DFT results

formula	symmetry	system	method	result
Br1 Cl1 Zr1	-	substitutional Se impurity at the Cl site in a sheet, Se doping level: 8.33%	PBEsol	thickness between the outermost atoms 3.786 Å; mean dopant–neighbour distance over the 3 closest atoms 2.632 Å; relative change in area per atom 1.410 %
Ca1 Cl6 Mn1	-	neutral Cl monovacancy in a sheet, 32-atom simulation cell	PBEsol	thickness between the outermost atoms 3.773 Å; mean radial displacement of the defect's first coordination shell (positive outward) 0.548 Å; maximum host-atom displacement Δr_max 1.029 Å
Br1 H1 I1 Y1	No. 160	nanosheet, 3 layers thick	HSE06+D3	thickness between the outermost atoms 19.20 Å; mean layer spacing 7.600 Å
Hf1 Se4 Te1	-	substitutional Y impurity at the Hf site in a sheet, Y doping level: 16.7%	r2SCAN	thickness between the outermost atoms 3.306 Å; mean dopant–neighbour distance over the 6 closest atoms 2.854 Å; relative change in area per atom 0.677 %
Cl2 O2 Os1	-	neutral Cl-on-Os antisite in a sheet, 20-atom simulation cell	r2SCAN	thickness between the outermost atoms 4.649 Å; mean radial displacement of the defect's first coordination shell (positive outward) 0.068 Å; maximum host-atom displacement Δr_max 0.086 Å
Fe1 Nb2 S6	-	neutral S monovacancy (site 2 of 3) in a sheet, 27-atom simulation cell	PBEsol	thickness between the outermost atoms 3.730 Å; mean radial displacement of the defect's first coordination shell (positive outward) 0.119 Å; maximum host-atom displacement Δr_max 0.399 Å
Se8 Ta1 Zr3	-	neutral Se monovacancy (site 1 of 4) in a sheet, 36-atom simulation cell	r2SCAN	thickness between the outermost atoms 3.429 Å; mean radial displacement of the defect's first coordination shell (positive outward) 0.405 Å; maximum host-atom displacement Δr_max 0.493 Å
Ga1 Se1	-	neutral Ga-on-Se antisite in a sheet, 36-atom simulation cell	r2SCAN	thickness between the outermost atoms 4.836 Å; mean radial displacement of the defect's first coordination shell (positive outward) 0.153 Å; maximum host-atom displacement Δr_max 0.181 Å